Calculated properties

Nb2Mo2VCr3C4 (#107) by DFT (r2SCAN) -> formation energy -0.20 eV per atom
MgCdZn4S6 (#25) by DD-RSH-CAM -> computed band gap 3.77 eV
L12 FePd3 by WC -> density of states within about 0.2 eV of the Fermi level 0.923 states/eV per atom, mean Fermi velocity 2.944 10⁵ m/s, spin polarisation near the Fermi level -49.18 %, largest spin moment on one atom 3.325 μB; vs experiment: ordered moment 2.73 μB (AuCu3 type, for Fe, literature value, atomic order possibly incomplete)
Ba3GaO (Pm-3m) by OFR2 -> formation energy -1.23 eV per atom
Al3B2Sb5 (#160) by DFT (PBEsol) -> volume 24.6 Å³ per atom
Cu3AsS4 (#215), +2% [110] uniaxial strain by DFT (PBEsol) (remark: without LO-TO splitting) -> highest zone-center phonon 328 cm⁻¹
BaZn2Si (#166) by hybrid DFT (HSE06) -> density of states within about 0.2 eV of the Fermi level 0.518 states/eV per atom, mean Fermi velocity 5.502 10⁵ m/s, shear modulus (Hill average) 18.54 GPa, Young's modulus (Hill average) 48.59 GPa, elastic constant C11 81.89 GPa, elastic constant C12 35.55 GPa
GaAs (P63/mmc) by DFT (r2SCAN) -> formation energy -0.01 eV per atom; vs experiment: GaAs (zincblende, F-43m): formation enthalpy -74.1 kJ/mol (298.15 K)